{"formula": "rubidium hydrosulfide", "sg": "Cmcm", "case": "at 3 GPa, starting from the Ama2 structure", "xc": "PBEsol", "static dielectric constant ε0": 6.2}
{"formula": "Rb₂TeBr₄", "sg": "I4/mmm", "xc": "PBEsol", "static dielectric constant ε0": 7.0}
{"formula": "RbLiCdO₂", "sg": "P3m1", "xc": "r2SCAN", "static dielectric constant ε0": 10.4}
{"formula": "Cu₂GaBTe₄", "sg": "I4̄", "case": "ε_[100] = +0.5%, uniaxial", "xc": "PBEsol", "remark": "doubtful", "static dielectric constant ε0": 14.4}
{"formula": "SnPb₃O₆", "sg": "R3", "xc": "PBEsol", "static dielectric constant ε0": 13.2}
{"formula": "Cs₂GeCl₅I", "sg": "I4mm", "case": "-0.75% (110) biaxial strain", "xc": "PBEsol", "remark": "doubtful", "static dielectric constant ε0": 7.6}
{"formula": "AlInTeS₅", "sg": "P1", "xc": "PBEsol", "static dielectric constant ε0": 17.5}
{"formula": "K₂HfTeO₆", "sg": "Fm3̄m", "xc": "r2SCAN+D3(BJ)", "static dielectric constant ε0": 15.2}
{"formula": "Ga₂CS", "sg": "I4̄2d", "case": "-3.6% (100) biaxial strain", "xc": "PBEsol", "static dielectric constant ε0": 12.6}
{"formula": "Ruddlesden–Popper Cs₃Cd₂Cl₇", "xc": "PBEsol", "static dielectric constant ε0": 9.4}
{"formula": "GaAlP₂", "sg": "Cm", "xc": "r2SCAN", "static dielectric constant ε0": 10.4}
{"formula": "AgInC4N4", "sg": "P-43m", "xc": "r2SCAN", "static dielectric constant ε0": 3.4}